{"compound": "Pd4CuAuSn4", "space_group": "C2/m", "method": "HSE12s", "density of states within about 0.4 eV of the Fermi energy [states/eV per atom]": 0.250, "mixing energy relative to Pd2AuSn2 and Pd2CuSn2 in the P-3m1 structure [meV per atom]": 2.122}
{"compound": "IrRu3", "space_group": "P63/mmc", "method": "OFR2", "density of states within about 0.4 eV of the Fermi energy [states/eV per atom]": 0.841, "mixing energy relative to Ru and Ir in the P63/mmc structure [meV per atom]": -78.16}
{"compound": "In3AlGa2P6", "space_group": "C2/m", "method": "DFT-HSE06", "density of states within about 0.4 eV of the Fermi energy [states/eV per atom]": 0.399, "highest Γ-point phonon frequency of the simulation cell [1/cm]": 282.5}
{"compound": "Nb2Mn", "space_group": "I4/mcm", "method": "r²SCAN+rVV10", "density of states within about 0.4 eV of the Fermi energy [states/eV per atom]": 1.032, "degree of spin polarisation around EF [%]": -8.18, "largest atomic spin magnetic moment [μB]": 2.205}
{"compound": "ordered ReS1.25Se0.75", "space_group": "P3m1", "system": "keeping the W4S5Se3 lattice", "method": "rVV10", "density of states within about 0.4 eV of the Fermi energy [states/eV per atom]": 0.913, "degree of spin polarisation around EF [%]": 7.99, "largest atomic spin magnetic moment [μB]": 0.407}
{"compound": "Eu2Mg2SiGe", "space_group": "Pmc21", "method": "TASK", "density of states within about 0.4 eV of the Fermi energy [states/eV per atom]": 2.122, "degree of spin polarisation around EF [%]": 99.57, "largest atomic spin magnetic moment [μB]": 6.555}
{"compound": "Ti2TaNbGe4As4", "space_group": "I4mm", "method": "r²SCAN+SOC", "density of states within about 0.4 eV of the Fermi energy [states/eV per atom]": 0.277}
{"compound": "W3Zn2CdIn6", "space_group": "Fmmm", "method": "vdW-DF3-opt2", "density of states within about 0.4 eV of the Fermi energy [states/eV per atom]": 0.310}
{"compound": "HgAl2SnBr4", "space_group": "C2/m", "method": "DFT-PBEsol", "density of states within about 0.4 eV of the Fermi energy [states/eV per atom]": 0.182}
{"compound": "CaAgCuSi2", "space_group": "F222", "method": "DFT-PBEsol", "density of states within about 0.4 eV of the Fermi energy [states/eV per atom]": 0.317}
{"compound": "ordered TiS1.25Te0.75", "space_group": "P3m1", "system": "uniaxially strained by +2.4% along [11-20]", "method": "MS1", "density of states within about 0.4 eV of the Fermi energy [states/eV per atom]": 0.448}
{"compound": "BaSr3Ni4Si4", "space_group": "I4mm", "system": "at 4 GPa", "method": "vdW-DF-cx", "density of states within about 0.4 eV of the Fermi energy [states/eV per atom]": 0.696}
{"compound": "Sc4BiSb3Se4", "space_group": "I4mm", "method": "N12", "density of states within about 0.4 eV of the Fermi energy [states/eV per atom]": 0.434, "mixing energy relative to ScSbSe and ScBiSe in the P4/nmm structure [meV per atom]": 2.748}
{"compound": "ZrTi2C", "space_group": "C2/m", "method": "LAK", "density of states within about 0.4 eV of the Fermi energy [states/eV per atom]": 0.789}
{"compound": "ScCuRhSi2", "space_group": "F222", "method": "LAK", "density of states within about 0.4 eV of the Fermi energy [states/eV per atom]": 0.529}
{"compound": "FeC2", "space_group": "Cmmm", "system": "keeping the FeB2 lattice", "method": "DFT-r2SCAN", "density of states within about 0.4 eV of the Fermi energy [states/eV per atom]": 0.347, "degree of spin polarisation around EF [%]": -67.83, "largest atomic spin magnetic moment [μB]": 2.063}
{"compound": "Hf2Ti3VN6", "space_group": "P-3m1", "method": "DFT-r2SCAN", "density of states within about 0.4 eV of the Fermi energy [states/eV per atom]": 0.491}
{"compound": "CoRhFeGa", "space_group": "Pmmm", "method": "DFT-r2SCAN", "density of states within about 0.4 eV of the Fermi energy [states/eV per atom]": 0.340, "degree of spin polarisation around EF [%]": 15.00, "highest Γ-point phonon frequency of the simulation cell [1/cm]": 297.4, "largest atomic spin magnetic moment [μB]": 3.256, "mixing energy relative to Co2FeGa and Rh2FeGa in the P4/mmm structure [meV per atom]": 12.94}
{"compound": "Hf4AgCu", "space_group": "P4/mmm", "method": "DFT-r2SCAN", "density of states within about 0.4 eV of the Fermi energy [states/eV per atom]": 0.498}
{"compound": "InAl6Sb3As4", "space_group": "C2/m", "method": "AM05", "density of states within about 0.4 eV of the Fermi energy [states/eV per atom]": 0.380}
{"compound": "K3Hf2ZrTe6", "space_group": "Cm", "method": "DFT-PBEsol", "remark": "doubtful: it relaxed to a cell whose proportions differ from the given one's by over 8%", "density of states within about 0.4 eV of the Fermi energy [states/eV per atom]": 0.464, "isotropic shear modulus μ (Hill approximation) [GPa]": 20.90, "Hill-averaged Young's modulus [GPa]": 53.00, "highest Γ-point phonon frequency of the simulation cell [1/cm]": 204.4, "mixing energy relative to KZrTe2 and KHfTe2 in the R3m structure [meV per atom]": -1.650, "Voigt-Reuss-Hill Poisson ratio ν_VRH": 0.268}
{"compound": "Hf2TaWS4Se4", "space_group": "C2/m", "method": "DFT (LDA)", "density of states within about 0.4 eV of the Fermi energy [states/eV per atom]": 0.473}
{"compound": "Hf2SnNbO8", "space_group": "Cmm2", "method": "LDA+U", "density of states within about 0.4 eV of the Fermi energy [states/eV per atom]": 0.257}
{"compound": "SrZn2Bi2", "space_group": "C2/m", "method": "DFT-HSE06", "density of states within about 0.4 eV of the Fermi energy [states/eV per atom]": 0.055}